Calculated properties

Q: What does HSE06 give for a pair made of sulfur on a lattice site and platinum on a lattice site (S(Si)–Pt(Si)) in diamond cubic silicon (charge 0, spin 1, about C3v symmetry, nucleus: Si with 1 Pt at 2.32 Å and 3 Si at 2.34 to 2.36 Å, 2.32 Å from the atom with the most spin, mean of 3 alike) (remark: the ground state is unsure; sensitive to the k-mesh)?
A: The net spin on the atom (in its Voronoi cell) is 0.203 electrons, the net s spin on the atom (in its PAW sphere) is 0.016 electrons, the net p spin on the atom (in its PAW sphere) is 0.057 electrons and the net d spin on the atom (in its PAW sphere) is 0.006 electrons.

Task: estimate the r²SCAN on HSE06 geometries result for a pair made of an yttrium vacancy and a substitutional nitrogen impurity at the oxygen site (V(Y)–N(O)) in bixbyite yttrium(III) oxide (charge -1, spin 1/2, on the Y site with 6 O at a mean 2.28 Å, about C1 symmetry, nucleus: Y with 5 O at 2.25 to 2.30 Å and 1 N at 2.41 Å, 2.41 Å from the atom with the most spin) (remark: this charge is never the stable one).
Answer: net spin on the atom (in its Voronoi cell) 0.004 electrons

Q: What does DD-PBE0 on HSE06 geometries give for a pair made of a substitutional hafnium impurity at the silicon site and a substitutional germanium impurity at the silicon site (Hf(Si)–Ge(Si)) in beta-silicon nitride (charge -1, spin 1/2, about C1 symmetry, nucleus: Si with 4 N at 1.65 to 1.74 Å, 3.09 Å from the atom with the most spin) (remark: this charge is never the stable one)?
A: The net spin on the atom (in its Voronoi cell) is 0.014 electrons.

Q: What does r²SCAN on HSE06 geometries give for a pair made of fluorine in an interstitial position and a substitutional barium impurity at the hafnium site (F(i)–Ba(Hf)) in m-hafnium dioxide (charge 0, spin 1/2, about C1 symmetry, nucleus: Hf with 7 O at 2.05 to 2.26 Å, 2.23 Å from the atom with the most spin) (remark: a lower, rearranged state exists)?
A: The net spin on the atom (in its Voronoi cell) is -0.008 electrons.

Q: What does PBEsol on HSE06 geometries give for a substitutional tungsten impurity at the silicon site (W(Si)) in 3C-silicon carbide (3C polytype, charge +1, spin 1/2, about D2d symmetry, nucleus: Si with 4 C at 1.87 to 1.90 Å, 3.13 Å from the atom with the most spin, mean of 8 alike) (remark: not a gapped ground state in this method)?
A: The net spin on the atom (in its Voronoi cell) is 0.017 electrons.

Task: estimate the r²SCAN on HSE06 geometries result for a pair made of a substitutional tungsten impurity at the hafnium site and a substitutional carbon impurity at the oxygen site (W(Hf)–C(O)) in HZO (space group Pc, monoclinic) (polar orthorhombic phase, Hf and Zr in alternate (001) planes, charge +1, spin 1/2, on the O site with 2 Hf and 1 Zr at a mean 2.11 Å, about C1 symmetry, nucleus: Zr with 6 O at 2.03 to 2.26 Å and 1 C at 2.36 Å, 2.36 Å from the atom with the most spin) (remark: this charge is never the stable one).
Answer: net spin on the atom (in its Voronoi cell) -0.003 electrons

Q: What does DD-PBE0 on HSE06 geometries give for a pair made of a phosphorus vacancy and a substitutional magnesium impurity at the gallium site (V(P)–Mg(Ga)) in zinc blende gallium(III) phosphide (charge -3, spin 1/2, about Cs symmetry, nucleus: P with 4 Ga at 2.36 to 2.38 Å, 6.27 Å from the atom with the most spin, mean of 2 alike)?
A: The net spin on the atom (in its Voronoi cell) is 0.019 electrons.

Task: estimate the PBEsol on HSE06 geometries result for a substitutional osmium impurity at the titanium site (Os(Ti)) in rutile titania (space group P4_2/mnm, tetragonal) (charge +1, spin 3/2, about D2h symmetry, nucleus: Ti with 6 O at 1.91 to 2.01 Å, 3.6 Å from the atom with the most spin, mean of 4 alike).
Answer: net spin on the atom (in its Voronoi cell) 0.023 electrons

Task: estimate the HSE06 result for a pair made of a substitutional yttrium impurity at the hafnium site and a substitutional nitrogen impurity at the oxygen site (Y(Hf)–N(O)) in zircon-type hafnium orthosilicate (charge 0, spin 1, about Cs symmetry, nucleus: Y with 7 O at 2.19 to 2.38 Å and 1 N at 2.68 Å, part of the defect, 2.68 Å from the atom with the most spin).
Answer: net spin on the atom (in its Voronoi cell) 0.013 electrons, net s spin on the atom (in its PAW sphere) -0.001 electrons, net p spin on the atom (in its PAW sphere) 0.007 electrons, net d spin on the atom (in its PAW sphere) 0.008 electrons and net f spin on the atom (in its PAW sphere) 0.003 electrons

Q: What does DD-PBE0 on HSE06 geometries give for a pair made of an oxygen vacancy and a substitutional titanium impurity at the zirconium site (V(O)–Ti(Zr)) in monoclinic zirconium oxide (space group P2_1/c, monoclinic) (charge 0, spin 1, on the O site with 3 Zr at a mean 2.09 Å, about C1 symmetry, nucleus: Zr with 6 O at 2.03 to 2.26 Å, 3.39 Å from the atom with the most spin)?
A: The net spin on the atom (in its Voronoi cell) is 0.196 electrons.

Task: estimate the r²SCAN on HSE06 geometries result for mercury on a lattice site (Hg(Ge)) in diamond-cubic germanium (space group Fd-3m, cubic) (at the measured lattice, charge 0, spin 1, about C3v symmetry, nucleus: Ge with 4 Ge at 2.44 to 2.46 Å, 4.01 Å from the atom with the most spin, mean of 6 alike) (remark: the ground state is unsure; probably depends on the cell's size; sensitive to the k-mesh).
Answer: net spin on the atom (in its Voronoi cell) 0.033 electrons

Q: What does r²SCAN on HSE06 geometries give for a substitutional iridium impurity at the indium site (Ir(In)) in bixbyite indium sesquioxide (space group Ia-3, cubic) (charge +3, spin 3/2, on the In site with 6 O at a mean 2.18 Å, about S6 symmetry, nucleus: In with 6 O at 2.09 to 2.38 Å, 3.4 Å from the atom with the most spin, mean of 6 alike)?
A: The net spin on the atom (in its Voronoi cell) is 0.009 electrons.

Q: What does PBEsol on HSE06 geometries give for a substitutional chromium impurity at the silicon site (Cr(Si)) in zinc blende SiGe (space group F-43m, cubic) (an ordered alloy, charge -1, spin 3/2, about C3v symmetry, nucleus: Ge with 3 Si at 2.37 to 2.40 Å and 1 Cr at 2.46 Å, 2.46 Å from the atom with the most spin, mean of 3 alike) (remark: may be spin-contaminated)?
A: The net spin on the atom (in its Voronoi cell) is -0.065 electrons.

Q: What does r²SCAN on HSE06 geometries give for a pair made of an oxygen vacancy and a substitutional aluminum impurity at the lanthanum site (V(O)–Al(La)) in hexagonal lanthanum(III) oxide (space group P-3m1, trigonal) (charge -1, spin 1/2, on the O site with 4 La at a mean 2.39 Å, about Cs symmetry, nucleus: La with 7 O at 2.36 to 2.77 Å, 4.01 Å from the atom with the most spin, mean of 2 alike)?
A: The net spin on the atom (in its Voronoi cell) is 0.003 electrons.

Q: What does HSE06 give for Sn on Ga's site next to a vacancy of N in wurtzite GaN (space group P63mc) (charge +1, spin 1/2, about C1 symmetry, nucleus: Sn with 3 N at 2.10 to 2.13 Å, part of the defect, 3.04 Å from the atom with the most spin)?
A: The net spin on the atom (in its Voronoi cell) is 0.125 electrons, the net s spin on the atom (in its PAW sphere) is 0.025 electrons, the net p spin on the atom (in its PAW sphere) is 0.032 electrons, the net d spin on the atom (in its PAW sphere) is 0.029 electrons and the net f spin on the atom (in its PAW sphere) is 0.003 electrons.

Task: estimate the DD-PBE0 on HSE06 geometries result for a pair made of a substitutional antimony impurity at the tin site and a substitutional aluminum impurity at the tin site (Sb(Sn)–Al(Sn)) in cassiterite (stannic oxide) (charge +1, spin 1/2, about C1 symmetry, nucleus: Sn with 6 O at 2.03 to 2.22 Å, 2.22 Å from the atom with the most spin, the higher in isotropic coupling's size of 2 such).
Answer: net spin on the atom (in its Voronoi cell) -0.006 electrons